First-principles data

1. CsAlC$_2$S$_5$O (P1): PBEsol+D3(BJ) calculated band gap 1.0 eV
2. YCuSnS3 (P2_1/m): HSEsol calculated band gap 1.9 eV
3. KAgZn$_3$O$_4$ (Cm): DD-r2SCANH calculated band gap 2.5 eV
4. CsKRbIrH$_6$ (F$\bar{4}$3m): PBEsol calculated band gap 3.0 eV